crystal & symmetry & case & expt. & functional & remark & result \\
\hline
Cu5Mg9BeAl5Te20 & I-4 & - & - & HSE06 & - & computed band gap with spin-orbit coupling 2.40 eV \\
cubic double perovskite barium magnesium tungstate & - & - & - & TASK & - & computed excess of the least direct gap over the band gap in TASK 0.05 eV \\
calcium peroxide & I4/mmm & - & formation enthalpy -659 kJ/mol (tetragonal) & r2SCAN & - & formation energy -2.1 eV per atom \\
Na2Ca2SiTe(11-20) surface & R-3m & slab: large & - & the study of adsorption in HSE06 (starting from r2SCAN+rVV10's structures) & - & adsorption energy of H by HSE06 -0.33 eV \\
TlZr3N5 & Cmcm & - & - & r2SCAN & - & net magnetic moment 0.0 μB per atom \\
tin tungstate & Pnna & - & - & LDA & - & shear modulus 42 GPa; Young's modulus 109 GPa \\
LuHfTaN4 & Pnma & - & - & r2SCAN & - & net magnetic moment 0.0 μB per atom \\
BeAl2SiN4 & Pmn2_1 & - & - & r2SCAN & - & density 3.25 g/cm³; energy above competing phases 26 meV/atom; cohesive energy 5.84 eV/atom \\
MgNi & Cmcm & - & - & r2SCAN & - & density 4.46 g/cm³; energy above competing phases 211 meV/atom; cohesive energy 3.12 eV/atom; states at Fermi level 0.74 per eV per atom \\
Ni9Si & P-1 & - & - & r2SCAN & - & formation energy -0.1 eV per atom \\
VWSb & P4/nmm & - & - & r2SCAN & - & shear modulus 33 GPa; Young's modulus 87 GPa \\
ordered In0.5Al0.5F2 & C2/c & - & - & r2SCAN & - & volume 13 Å³ per atom \\
ZnBe4O5 & Imm2 & - & - & r2SCAN & - & formation energy -2.6 eV per atom \\
YCu3O6 & I4_1/a & - & - & HSEsol & - & density 5.70 g/cm³; energy above competing phases 164 meV/atom \\
Hg2Mo3I7Cl & P-1 & - & - & r2SCAN+rVV10 & - & density 6.15 g/cm³; energy above competing phases 42 meV/atom; cohesive energy 2.82 eV/atom \\
Ca3Pt & P6_3/mmc & - & - & r2SCAN & - & density 4.62 g/cm³; energy above competing phases 158 meV/atom; cohesive energy 3.47 eV/atom; states at Fermi level 0.91 per eV per atom \\
K3Pd8Hg & Cm & - & - & r2SCAN & - & volume 20 Å³ per atom \\
SnMo2O8 & P-31c & - & - & r2SCAN+rVV10 & - & bulk modulus 36 GPa \\
Cu2Ga2W3MoO16 & P1 & - & - & a search for surface states (r2SCAN) & may differ on a face or cut of like energy; a learned potential puts a cut that couldn't be used 0.27 J/m² lower & computed gap at the face 0.91 eV \\
BaZn3(NH2)3ClF4 & P1 & - & - & HSE06 & - & formation energy -1.4 eV per atom \\
Pb3Ir3O11 & Pn-3 & - & - & r2SCAN & - & largest atomic moment 0.40 μB; magnetisation 0.00 T; size of the spin polarisation at Fermi level 0.00 %; lead of parallel spins over the best other order -12 meV per magnetic atom \\
Ca4AuSb2 & I-42d & - & - & r2SCAN & - & density 4.84 g/cm³; energy above competing phases 81 meV/atom; cohesive energy 3.44 eV/atom; states at Fermi level 0.49 per eV per atom \\
Sr5Nb2O10 & C2 & - & - & r2SCAN+rVV10 & - & volume 15 Å³ per atom \\
mercuric chloride & P4_2/mnm & - & - & an optimally tuned hybrid (PBE-based) & - & tuned share of exact exchange at short range 41.3 %; spread of the Wannier function that it's tuned on 1.61 Å² \\
MoRe7Al4 & Cm & - & - & r2SCAN & - & mean energy of a set of vacancies 2.54 eV \\
ordered Ba0.8Sr0.2O2 & I4/m & - & - & evGW0 & - & computed band gap 5.3 eV \\
Sc6VO12 & R-3 & - & - & r2SCAN & - & density 4.06 g/cm³; energy above competing phases 100 meV/atom; cohesive energy 6.74 eV/atom; states at Fermi level 0.43 per eV per atom \\
ThZrO4 & C2/c & (010) surface & - & r2SCAN & - & surface energy 1.1 J/m² \\
Ca3Sn2Se2S3(1 1 2) surface & I4/mmm & - & - & r2SCAN+rVV10 & - & surface energy 0.5 J/m² \\
UPt6Ga & P4/mmm & - & - & r2SCAN & - & density 18.67 g/cm³; energy above competing phases 44 meV/atom; cohesive energy 5.93 eV/atom; states at Fermi level 0.53 per eV per atom \\
MgIn2Te3 & R3m & - & - & r2SCAN+rVV10 & - & volume 32 Å³ per atom \\
K2AgSbO4(1 1 0) surface & P4/mmm & - & - & r2SCAN & - & surface energy 0.7 J/m² \\